Calculated properties

Formula & Symmetry & Case & Theory & Remark & Result \\
\hline
IrIn₂ & #70 & - & vdW-DF-cx & - & computed band gap 0.0 eV \\
Cu₂HgZrS₂Te₂ & #5 & - & r²SCAN & - & formation energy -0.6 eV/atom \\
C9H6AuClN3PS3 & P-1 & at 6 GPa & M11-L & - & hole mass (harmonic mean over directions) 1.503 m_e \\
Na₂MnSnO₄ & #10 & spins alternating (100) planes & r²SCAN & - & volume 12 Å³/atom \\
CaMg3Ge8O20 & Pm & - & r²SCAN & - & median energy of the optical transitions 11.08 eV \\
Ga₃InAlN₅ & #160 & - & GGA-PBEsol & doubtful & hole mass (harmonic mean over directions) 0.705 m_e \\
NaTaF₃ & #74 & - & N12 & doubtful: a missing or small moment may come from starting with too little spin, or none & density of states within about 0.2 eV of the Fermi level 0.353 states/eV per atom \\
PdPtSe₂O₆ & #2 & -1% uniaxial strain along [001] & r2SCAN+rVV10 & - & computed smallest direct gap 1.543 eV \\
Hf₂ZrTaS₈ & #156 & at 8 GPa & optPBE-vdW & - & density of states within about 0.4 eV of the Fermi level 0.237 states/eV per atom \\
NbRhNi₂ & #123 & - & LDA & - & density of states within about 0.2 eV of the Fermi level 0.495 states/eV per atom; mean Fermi velocity 2.382 10⁵ m/s \\
ZrNiSi₃ & #65 & at 3 GPa & optB86b-vdW & - & computed band gap 0.0 eV \\
BaSrCrSnO₆ & #216 & +1.5% biaxial strain in the (001) plane & MS0 & - & magnetic moment 0.2 μB/atom \\
CaIn₄As₂ & #12 & - & r²SCAN & - & mean distance from the Ca site to its 14 nearest neighbours 3.468 Å \\
NiTa2Cl12 & P-1 & -3.6% uniaxial strain along [100] & r2SCAN+rVV10 & - & largest spin moment on one atom 1.602 μB; energy relative to the unstrained cell 4.659 meV/atom; uniaxial stress, positive in tension -1.817 GPa \\
CaAl₂As₂ & #194 & - & optPBE-vdW & - & volume 24 Å³/atom \\
CdSn₃Se₄ & #166 & - & r²SCAN & - & volume 26 Å³/atom \\
La₂CoAg & #11 & - & GGA-PBEsol & - & formation energy -0.2 eV/atom \\
AgHgSI & #51 & +2.4% biaxial strain in the (001) plane & DSH & - & computed smallest direct gap 2.849 eV \\
Sn₄SeS₃Te₄ & #8 & - & rev-vdW-DF2 & - & volume 28 Å³/atom \\
zinc metasilicate (ZnSiO₃) & #63 & - & GGA-PBEsol & without LO-TO splitting & highest zone-center phonon 772 cm-1 \\
Hf₃ZrS₈ & #166 & - & rev-vdW-DF2 & - & density 5.392 g/cm³; mean distance to the nearest neighbour 2.545 Å; lattice constant a 7.256 Å; lattice constant c 17.90 Å; mean distance from the Zr site to its 6 nearest neighbours 2.564 Å \\
Sc₂Ni₂Zn & #71 & -2.25% biaxial strain in the (010) plane & EV93 & - & density of states within about 0.2 eV of the Fermi level 0.658 states/eV per atom \\
Ca₂FeRu₃Si₂P₂ & #45 & - & GGA-PBEsol & - & density of states within about 0.4 eV of the Fermi level 0.537 states/eV per atom; energy relative to the C2 order -0.431 meV/atom \\
InMoIr₂ & #123 & - & optB88-vdW & doubtful: it includes the strain energy of another functional's geometry & formation energy -0.2 eV/atom \\